Computed values

Formula  Space group  Case  Functional  Remark  Result
Mo3Si  #223  one extra Cd atom, having taken the site of one Si, which it pushed off  r²SCAN  -  net Bader charge of cadmium -0.33 e; atomic magnetic moment of cadmium 0 μ_B; relaxation volume ΔV_rel 27.2 Å^3; minimum Cd-Si distance 2.52 Å; minimum Cd-Mo distance 2.76 Å
TiAlN2  #141  one extra Cd atom, an ordered alloy, having taken the site of one Ti, which it pushed off  r²SCAN  -  net Bader charge of cadmium 0.90 e; atomic magnetic moment of cadmium 0 μ_B; relaxation volume ΔV_rel 28.8 Å^3; minimum Cd-N distance 2.07 Å; minimum Cd-Al distance 2.25 Å; minimum Cd-Ti distance 2.65 Å
TiAl3  #139  Cd diffusion by exchange with a vacancy, on Al's site, paired with a vacancy of Al  r²SCAN  in the lowest pair an atom of Ti has filled the Al vacancy and left its own site empty  net atomic charge of Cd from Bader analysis, lowest-energy state -1.18 e; magnetic moment of the cadmium atom in the minimum-energy configuration 0.01 μ_B; relaxation volume in the lowest-energy state 3.1 Å^3; shortest Cd–Al interatomic distance in the most stable configuration 2.76 Å; shortest Cd–Ti interatomic distance in the most stable configuration 2.85 Å
WN  Pm-3m  Cd migration by the interstitial mechanism  r²SCAN  -  Bader charge on Cd at the saddle point -0.03 e; m_Cd at the TS 0 μ_B; transition-state relaxation volume 21.8 Å^3; shortest Cd-W interatomic distance at the saddle point 2.43 Å; shortest Cd-N interatomic distance at the saddle point 2.88 Å